Computed values

1. monoclinic Cs3TmY2S6 [C2/m, No. 12]: r2SCAN+rVV10 electron mass (along a) 0.44 m_e, electron mass (along b) 0.45 m_e, electron mass (normal to the ab plane) 0.56 m_e
2. trigonal KCaYBr6 [P-31c, No. 163]: r2SCAN+rVV10 energy above hull 10 meV/atom, cohesive energy 3.99 eV/atom, density 3.38 g/cm³
3. rhombohedral ZnAl3 [R-3m, No. 166]: r²SCAN colour CIELAB (L*) 95, colour CIELAB (a*) -1, colour CIELAB (b*) -1, colour CIELAB (C*) 1
4. orthorhombic Pd2Zn [Pnma, No. 62]: r²SCAN calculated band gap 0.0 eV
5. monoclinic MnGa2Br4Cl4 [C2/m, No. 12]: r2SCAN+U+rVV10 shifted to the HSE06 gap refractive index at long wavelengths 1.81, electronic permittivity 3.27, refractive index at 589 nm 1.84, birefringence at long wavelengths 0.115, birefringence at 589 nm 0.129, Abbe number 32
6. monoclinic Rh(Se2O5)(SeO4) [Cc, No. 9]: r²SCAN gap slope with pressure 5.8 meV/GPa, calculated gap slope with log volume -0.30 eV, calculated least direct gap slope with log volume -0.13 eV, log moment slope with log volume 0.08, hydrostatic bulk modulus 52.2 GPa
7. orthorhombic BaIn3Sn [Cmcm, No. 63]: r²SCAN electrons per atom (filled shells, Ba 5p) 6.0, band centre from the Fermi level (filled shells, Ba 5p) -14.70 eV, electrons per atom (filled shells, In 5s) 1.2, band centre from the Fermi level (filled shells, In 5s) -5.65 eV, electrons per atom (filled shells, In 5p) 2.2, band centre from the Fermi level (filled shells, In 5p) -3.20 eV
8. Cr4Rh4Ir5 [I4/m]: r²SCAN net moment 0.0 μB/atom
9. tetragonal Cs2Hg2SnBr4 [I4/mmm, No. 139]: HSE calculated band gap with spin-orbit coupling 0.00 eV
10. rhombohedral AlSiPo [R-3m, No. 166]: r2SCAN+rVV10 field gradient Vzz (Al) -3.48 ×10²¹ V/m², field gradient's asymmetry (Al) 0.00, quadrupole coupling size (Al) 12.4 MHz, highest NQR line (Al) 3.71 MHz, field gradient Vzz (Si) -2.41 ×10²¹ V/m², field gradient's asymmetry (Si) 0.00
11. orthorhombic Y4SnGeC [Cmcm, No. 63]: r²SCAN resistivity times mean free path along worst axis 159 ×10⁻¹⁶ Ω m²
12. monoclinic Cu2AgZn2Ga2 [C2/m, No. 12]: r²SCAN colour CIELAB (L*) 88, colour CIELAB (a*) 1, colour CIELAB (b*) 1, colour CIELAB (C*) 2